DFT results

hexagonal AgLuSn(10$\bar{1}$1) slab in No. 186; r²SCAN; surface energy: 1.33 J/m²
hexagonal InLaMg(0001) slab in No. 194; r²SCAN; surface energy: 0.88 J/m²